Computed values

formula	space group	method	result
ZnGa2Se4	C2/m, no. 12	a calculation of effective masses (r2SCAN on HSE06+D3's structure, without spin-orbit coupling)	mh* along the lightest direction 0.29 mₑ; hole effective mass in the heaviest direction 2.72 mₑ; splitting between the top two valence bands at the VBM 0.20 eV; minimum interband spacing to the next-higher band over near-edge electron states 0.00 eV; smallest energy separation to the next band among states near the valence band maximum 0.00 eV
SrNbO2N	Ima2, no. 46	a calculation of effective masses (r2SCAN on HSE06's structure, without spin-orbit coupling)	mh* along the lightest direction 0.21 mₑ; hole effective mass in the heaviest direction 19.37 mₑ; splitting between the top two valence bands at the VBM 1.23 eV; minimum interband spacing to the next-higher band over near-edge electron states 0.26 eV; smallest energy separation to the next band among states near the valence band maximum 0.82 eV; mean m* of the heavier charge carrier (r²SCAN) 0.54 mₑ
Ruddlesden-Popper Sr2SnO4	I4/mmm	a calculation of effective masses (r2SCAN on HSE06's structure, without spin-orbit coupling)	mh* along the lightest direction 0.95 mₑ; hole effective mass in the heaviest direction 2.52 mₑ; splitting between the top two valence bands at the VBM 0.41 eV; minimum interband spacing to the next-higher band over near-edge electron states 1.71 eV; smallest energy separation to the next band among states near the valence band maximum 0.26 eV
spinel CdAl2O4	Fd-3m, no. 227	a calculation of effective masses (r2SCAN on HSE06's structure, without spin-orbit coupling)	mh* along the lightest direction 1.53 mₑ; hole effective mass in the heaviest direction 1.53 mₑ; splitting between the top two valence bands at the VBM 0.07 eV; minimum interband spacing to the next-higher band over near-edge electron states 4.02 eV; smallest energy separation to the next band among states near the valence band maximum 0.00 eV; absolute CBM offset between spin channels 0.00 eV
GaAlSe3	Cmc21	a calculation of effective masses (r2SCAN on HSE06+D3's structure, without spin-orbit coupling)	mh* along the lightest direction 0.49 mₑ; hole effective mass in the heaviest direction 1.86 mₑ; splitting between the top two valence bands at the VBM 0.26 eV; minimum interband spacing to the next-higher band over near-edge electron states 0.47 eV; smallest energy separation to the next band among states near the valence band maximum 0.19 eV; absolute CBM offset between spin channels 0.00 eV
spinel CdIn2Se4	Fd-3m, no. 227	a calculation of effective masses (r2SCAN on HSE06's structure, without spin-orbit coupling)	mh* along the lightest direction 1.12 mₑ; hole effective mass in the heaviest direction 1.12 mₑ; splitting between the top two valence bands at the VBM 0.41 eV; minimum interband spacing to the next-higher band over near-edge electron states 0.86 eV; smallest energy separation to the next band among states near the valence band maximum 0.00 eV; mean m* of the heavier charge carrier (r²SCAN) 1.12 mₑ
Ca2BiAlO6	R-3, no. 148	a calculation of effective masses (r2SCAN on HSE06's structure, without spin-orbit coupling)	mh* along the lightest direction 1.93 mₑ; hole effective mass in the heaviest direction 2.75 mₑ; splitting between the top two valence bands at the VBM 0.59 eV; minimum interband spacing to the next-higher band over near-edge electron states 3.78 eV; smallest energy separation to the next band among states near the valence band maximum 0.19 eV
KTlSe2	I-42d, no. 122	r2SCAN meta-GGA	mh* along the lightest direction 0.38 mₑ; hole effective mass in the heaviest direction 1.21 mₑ; hole density-of-states effective mass 0.76 mₑ; splitting between the top two valence bands at the VBM 0.76 eV; smallest energy separation to the next band among states near the valence band maximum 0.68 eV; energy separation between the VBM and the opposite-spin valence band edge 0.00 eV
BaO	F-43m, no. 216	a calculation of effective masses (r2SCAN on HSE06's structure, without spin-orbit coupling)	mh* along the lightest direction 2.326 mₑ; hole effective mass in the heaviest direction 2.326 mₑ; splitting between the top two valence bands at the VBM 0.00 eV
CuGa2Si2As5	P1	a calculation of effective masses (r2SCAN on HSE06's structure, without spin-orbit coupling)	mh* along the lightest direction 0.17 mₑ; hole effective mass in the heaviest direction 1.88 mₑ; splitting between the top two valence bands at the VBM 0.09 eV; minimum interband spacing to the next-higher band over near-edge electron states 0.73 eV; smallest energy separation to the next band among states near the valence band maximum 0.02 eV; absolute CBM offset between spin channels 0.00 eV
Y2CBr2	R-3m, no. 166	a calculation of effective masses (r2SCAN on HSE06+D3's structure, without spin-orbit coupling)	mh* along the lightest direction 1.20 mₑ; hole effective mass in the heaviest direction 14.7 mₑ; splitting between the top two valence bands at the VBM 0.00 eV; minimum interband spacing to the next-higher band over near-edge electron states 3.16 eV; smallest energy separation to the next band among states near the valence band maximum 0.00 eV
ZnGa2GeN4	P-42m	a calculation of effective masses (r2SCAN on HSE06's structure, without spin-orbit coupling)	mh* along the lightest direction 0.44 mₑ; hole effective mass in the heaviest direction 1.10 mₑ; splitting between the top two valence bands at the VBM 0.26 eV; minimum interband spacing to the next-higher band over near-edge electron states 1.70 eV; smallest energy separation to the next band among states near the valence band maximum 0.18 eV
CaAu2O4	I41/a, no. 88	a calculation of effective masses (r2SCAN on HSE06's structure, without spin-orbit coupling)	mh* along the lightest direction 5.04 mₑ; hole effective mass in the heaviest direction 5.92 mₑ; splitting between the top two valence bands at the VBM 0.25 eV; minimum interband spacing to the next-higher band over near-edge electron states 0.57 eV; smallest energy separation to the next band among states near the valence band maximum 0.00 eV
KAg	Fm-3m, no. 225	a calculation of effective masses (r2SCAN on HSE06's structure, without spin-orbit coupling)	mh* along the lightest direction 1.31 mₑ; hole effective mass in the heaviest direction 1.31 mₑ; splitting between the top two valence bands at the VBM 2.96 eV; minimum interband spacing to the next-higher band over near-edge electron states 2.97 eV; smallest energy separation to the next band among states near the valence band maximum 2.86 eV; mean m* of the heavier charge carrier (r²SCAN) 1.31 mₑ
double perovskite Sr2MgTeO6	I4/m, no. 87	a calculation of effective masses (r2SCAN on HSE06's structure, without spin-orbit coupling)	mh* along the lightest direction 1.17 mₑ; hole effective mass in the heaviest direction 2.84 mₑ; splitting between the top two valence bands at the VBM 0.00 eV; minimum interband spacing to the next-higher band over near-edge electron states 2.48 eV; smallest energy separation to the next band among states near the valence band maximum 0.00 eV
LaCd2SbO6	R-3, no. 148	r2SCAN meta-GGA	mh* along the lightest direction 1.96 mₑ; hole effective mass in the heaviest direction 27.69 mₑ; hole density-of-states effective mass 6.41 mₑ; splitting between the top two valence bands at the VBM 0.00 eV; smallest energy separation to the next band among states near the valence band maximum 0.00 eV; energy separation between the VBM and the opposite-spin valence band edge 0.00 eV